Calculated properties

Formula, Space group, Case, experiment, Theory, Result
monoclinic Ti₅Hf₂N₉, C2/m, -, -, DFT (r2SCAN), modulus of elasticity in shear 172 GPa; elastic modulus (E) 425 GPa
monoclinic Se₅S, P2/c, -, -, r2SCAN+rVV10, magnetic moment per atom 0.0 μB per atom
stannite ZnCu₂SiS₄, -, -, "ZnCu2SiS4 (wurtz-stannite, Pmn21): band gap = 2.97 eV (300 K, indirect)", hybrid DFT (HSE06), computed bandgap 2.5 eV
Al2Si2O7, Pmn21, -, -, hybrid DFT (HSE06), magnetic moment per atom 0.0 μB per atom
monoclinic KAsS₂, C2/c, -, -, r2SCAN+rVV10, E_form -0.7 eV per atom
orthorhombic SnCo₃Hf₃Sb₂, Imm2, "double counting: fixed, bands: r2scan, kelvin: 600, wavelength: 5000", -, "r2SCAN+DMFT at 600 K with no U on the anions and a fixed double counting, paramagnetic, from the conductivity under 0.5 eV", "ħω_p (DMFT, σ(ω) integrated from 0 to 0.5 eV) 2.58 eV"
CaV4O11, Cmcm, -, -, DD-r2SCANH, computed bandgap 5.0 eV
tetragonal NbZr₂Se, P4/nmm, -, -, DFT (r2SCAN), mass density 6.87 g/cm³; formation energy with respect to competing phases 82 meV/atom; cohesive energy 5.80 eV per atom; density of states at the Fermi level 0.73 per eV per atom